Calculated properties

Q: What does r²SCAN+rVV10 give for the (010) face of Cu7Ni3 [C2/m] (film thickness 3.5 Å)?
A: The work function is 4.92 eV.

Q: What does PBEsol give for the (001) surface of WCr [Imma] (8.5 Å film)?
A: The work function is 4.90 eV.

Q: What does r²SCAN+rVV10 give for Si substituting for P in H2MnP2O7 [C2/c] (1 in 8)?
A: The net spin moment of the cell is 19 μB and the largest spin moment on one atom is 4.308 μB.

Task: estimate the r2SCAN result for the (110) face of Al2CuCoRu2 [P4/mmm] (film thickness 4.1 Å).
Answer: magnetic moment 0.47 μB/atom

Task: estimate the r²SCAN+rVV10 result for a neutral N vacancy in NiFeCs2C6N6 [Fm-3m] (supercell size: 32 atoms, reference: pure elements).
Answer: formation energy 5.35 eV

Q: What does HSE06 give for a film with its surfaces parallel to the (10-10) planes of Zn3RhCa2 (thickness t ≈ 9 Å (ordered-cell indices))?
A: The work function is 2.64 eV.

Q: What does HSE06 give for the (010) surface of GaAl2AsSb2 [Cm] (6.4 Å film)?
A: The surface energy is 0.66 J/m2.

Q: What does r2SCAN give for Pb substituting for In in InO [I4/mmm] (25% Pb)?
A: The lattice constant a is 3.996 Å, the lattice constant c is 10.00 Å, the mean distance from the doped site to its 4 nearest neighbours is 2.307 Å and the change in volume per atom is 9.668 %.